First-principles data

La2Ni4AgSi3 [P-4m2]
functional: DFT (r2SCAN)
electrons per atom (filled shells, Ag 4d): 9.7
band centre from the Fermi level (filled shells, Ag 4d): -5.41 eV
electrons per atom (filled shells, Si 3p): 3.1
band centre from the Fermi level (filled shells, Si 3p): -3.10 eV

Ba(OH)$_2$·3H$_2$O [Pnma]
functional: r2SCAN+rVV10
nearest neighbours (O–H): 0.97 Å
nearest neighbours (Ba–O): 2.70 Å

SrMnAuP [P4/nmm]
functional: hybrid DFT (HSE06)
calculated band gap: 0.00 eV

Nb$_3$MoS$_6$ [P6$_3$22]
functional: DFT (r2SCAN)
mean Bader charge (Nb): 1.53 e
mean Bader charge (Mo): 1.28 e
mean Bader charge (S): -0.98 e

C16H10HgN4O2 [P-1]
functional: r2SCAN+rVV10
field gradient Vzz (O): -13.2 ×10²¹ V/m²
field gradient's asymmetry (O): 0.52
quadrupole coupling size (O): 8.16 MHz
highest NQR line (O): 2.34 MHz

Sc2Pd5Cu [Pbam]
functional: DFT (r2SCAN)
electrons per atom (filled shells, Sc 3d): 1.7
band centre from the Fermi level (filled shells, Sc 3d): -2.80 eV
electrons per atom (filled shells, Pd 4d): 9.3
band centre from the Fermi level (filled shells, Pd 4d): -3.07 eV
electrons per atom (filled shells, Cu 3d): 9.7
band centre from the Fermi level (filled shells, Cu 3d): -2.51 eV

Sc(NH$_3$)(NH$_2$)F$_2$ [P2$_1$/c]
functional: r2SCAN+rVV10
energy above hull: 0.0 meV/atom
cohesive energy: 4.27 eV/atom
density: 2.18 g/cm³

La$_6$TeSe$_3$S$_2$ [C2/m]
functional: r2SCAN+rVV10
states at the Fermi level per eV per atom of its element (La 5d): 0.82
states at the Fermi level per eV per atom of its element (La 4f): 0.20
states at the Fermi level per eV per atom of its element (Te 5s): 0.002
states at the Fermi level per eV per atom of its element (Te 5p): 0.068
states at the Fermi level per eV per atom of its element (Se 4p): 0.067
states at the Fermi level per eV per atom of its element (S 3p): 0.061

C$_{13}$H$_{14}$N$_2$O$_6$ [P1]
functional: r2SCAN+rVV10
electrons per atom (filled shells, C 2p): 2.6
band centre from the valence band top (filled shells, C 2p): -5.54 eV
electrons per atom (filled shells, H 1s): 0.6
band centre from the valence band top (filled shells, H 1s): -5.89 eV
electrons per atom (filled shells, O 2p): 4.5
band centre from the valence band top (filled shells, O 2p): -4.38 eV

RbLuMnSe$_3$ [Cmcm]
functional: r2SCAN+rVV10 shifted to the HSE06 gap
refractive index at 589 nm (along a): 2.49
refractive index at 589 nm (along b): 2.27
refractive index at 589 nm (along c): 2.53

Mg7Si8O22(O2) [C2/m]
functional: DFT (r2SCAN)
volume: 11.6 Å³/atom

NbPdZn [Cmcm]
functional: DFT (r2SCAN)
calculated band gap: 0.00 eV

Cs4Cl3F [Cmmm]
functional: r2SCAN+rVV10
electron mass (along c): 0.42 m_e
electron mass (along a): 0.43 m_e
electron mass (along b): 0.43 m_e

Ni21Sn2P6 [Fm-3m]
functional: DFT (r2SCAN)
states at the Fermi level: 0.23 per eV per atom

HfPd$_5$Pt$_6$ [P2/m]
functional: DFT (r2SCAN)
mean Bader basin volume (Hf): 11.3 Å³
mean Bader basin volume (Pd): 14.4 Å³
mean Bader basin volume (Pt): 17.0 Å³

Sr$_2$Ag$_3$Ga [Fmmm]
functional: DFT (r2SCAN)
mean Bader basin volume (Sr): 20.6 Å³
mean Bader basin volume (Ag): 30.1 Å³
mean Bader basin volume (Ga): 27.4 Å³